First-principles data

transition-state theory on ωB97M-V//r2SCAN+rVV10 gives the reaction [C2H3O2]* + Ta(NMe2)5 → NMe2* + [C2H3O2]Ta(NMe2)4 (Ta(NMe2)5 = pentakis(dimethylamido)tantalum) at a full inhibitor layer of acetic acid (bound by AcOH + OH* → C2H3O2* + H2O; 3.4 per nm²), less one molecule per cell, on a-SiO2 with a surface OH coverage of 4.1 per nm² (in-plane cell area 1.45 nm², pressure of the gas 10 Pa) (remark: not checked against measurements; an unconfirmed saddle; one patch of a glass that a learned potential made; the separated products may be too high; the slab has a lower form; with estimated vibrations) a log10 of the site-normalised net rate (s⁻¹) at 150 °C, parallel reactions not considered of -8.2, a log10 of the site-normalised net rate (s⁻¹) at 250 °C, parallel reactions not considered of -7.3 and a log10 of the site-normalised net rate (s⁻¹) at 350 °C, parallel reactions not considered of -6.6.
transition-state theory on rev-vdW-DF2//r2SCAN+rVV10 gives the reaction [C6H4S]H* + RuO4 → [C6H4S]ORuO2(OH)* at a full inhibitor layer of benzenethiol (bound by PhSH + NH2* → C6H5S* + NH3; 3.4 per nm²), less one molecule per cell, on a-Si3N4 with 4.3 NH2/nm² and 4.3 NH/nm² (in-plane cell area 1.16 nm², pressure of the gas 10 Pa) (remark: not checked against measurements; from a constrained structure, not a true saddle; its edge-sharing tetrahedra may be unusually reactive; one patch of a glass that a learned potential made; the slab has a lower form; the true top may be higher; with estimated vibrations) a log10 of the site-normalised net rate (s⁻¹) at 150 °C, parallel reactions not considered of -4.9, a log10 of the site-normalised net rate (s⁻¹) at 250 °C, parallel reactions not considered of -4.0 and a log10 of the site-normalised net rate (s⁻¹) at 350 °C, parallel reactions not considered of -3.9.
transition-state theory on r2SCAN+rVV10 gives the reaction Hf(NMe2)4 → C8H23HfN4* + H* (by C-H scission; Hf(NMe2)4 = tetrakis(dimethylamido)hafnium) at a full inhibitor layer of benzenethiol (bound by PhSH → C6H5* + S* + ½ H2; 1.9 per nm²), less one molecule per cell, on clean ruthenium (0001) surface (in-plane cell area 1.57 nm², pressure of the gas 10 Pa) (remark: not checked against measurements; assumes that the H is carried off; with estimated vibrations) a log10 of the site-normalised net rate (s⁻¹) at 150 °C, parallel reactions not considered of 4.1, a log10 of the site-normalised net rate (s⁻¹) at 250 °C, parallel reactions not considered of 4.1 and a log10 of the site-normalised net rate (s⁻¹) at 350 °C, parallel reactions not considered of 4.0.
transition-state theory on rev-vdW-DF2//r2SCAN+rVV10 predicts that the reaction [CH3S]* + MoCl5 → Cl* + [CH3S]MoCl4 at a full inhibitor layer of methanethiol (bound by MeSH + OH* → CH3S* + H2O; 4.5 per nm²), less one molecule per cell, on amorphous Al2O3 with 7.2 OH per nm² (1.11 nm² cell, gas at 10 Pa) (remark: not checked against measurements; an unconfirmed saddle; one patch of a glass that a learned potential made; the slab has a lower form; with estimated vibrations) has a log10 of the site-normalised net rate (s⁻¹) at 250 °C, parallel reactions not considered of 4.1, a log10 of the site-normalised net rate (s⁻¹) at 400 °C, parallel reactions not considered of 4.1 and a log10 of the site-normalised net rate (s⁻¹) at 550 °C, parallel reactions not considered of 3.8.
transition-state theory on rev-vdW-DF2//r2SCAN+rVV10 gives the reaction [C5H14NSi]* + HfI4 → I* + [C5H14NSi]HfI3* at a full inhibitor layer of (dimethylamino)trimethylsilane (bound by SiMe3(NMe2) → SiC5H14N* + ½ H2; 2.0 per nm²) on clean tungsten (110) surface (in-plane cell area 1.48 nm², pressure of the gas 10 Pa) (remark: not checked against measurements; the product can fall back, so it assumes a further step that takes 1 s; the top may be a constrained point on the way into the layer; with estimated vibrations) a log10 of the site-normalised net rate (s⁻¹) at 150 °C, parallel reactions not considered of -12.3, a log10 of the site-normalised net rate (s⁻¹) at 250 °C, parallel reactions not considered of -12.3 and a log10 of the site-normalised net rate (s⁻¹) at 350 °C, parallel reactions not considered of -12.6.
transition-state theory on ωB97M-V//r2SCAN+rVV10 predicts that the reaction O-H* + Hf(NMe2)4 → O-Hf(NMe2)3* + HNMe2 (Hf(NMe2)4 = tetrakis(dimethylamido)hafnium) at a full inhibitor layer of chlorotrimethylsilane (bound by SiMe3Cl + H* → SiC3H9* + HCl; 2.5 per nm²) on a-HfO2 with a surface OH coverage of 6.7 per nm² (in-plane cell area 1.19 nm², pressure of the gas 10 Pa) (remark: not checked against measurements; a surface atom is drawn up, over an unknown barrier; from a constrained structure, not a true saddle; one patch of a glass that a learned potential made; the true top may be higher; with estimated vibrations) has a log10 of the site-normalised net rate (s⁻¹) at 150 °C, parallel reactions not considered of -13.9, a log10 of the site-normalised net rate (s⁻¹) at 250 °C, parallel reactions not considered of -12.3 and a log10 of the site-normalised net rate (s⁻¹) at 350 °C, parallel reactions not considered of -11.2.
transition-state theory on rev-vdW-DF2//r2SCAN+rVV10 gives the reaction HfCp(NMe2)3 → Hf(C5H5)(NMe2)2* + NMe2* (HfCp(NMe2)3 = (cyclopentadienyl)tris(dimethylamido)hafnium) at a full inhibitor layer of butylphosphonic acid (bound by BuPO3H2 → PC4H10O3* + ½ H2; 5.4 per nm²) on bare Cu(111) (1.48 nm² cell, gas at 10 Pa) (remark: not checked against measurements; a surface atom is drawn up, over an unknown barrier; from a constrained structure, not a true saddle; its electronic state is in doubt; the final products' energy is unknown; the inhibitors move aside, over an unknown barrier; with estimated vibrations) a log10 of the site-normalised net rate (s⁻¹) at 150 °C, parallel reactions not considered of -42.2, a log10 of the site-normalised net rate (s⁻¹) at 250 °C, parallel reactions not considered of -35.2 and a log10 of the site-normalised net rate (s⁻¹) at 350 °C, parallel reactions not considered of -30.4.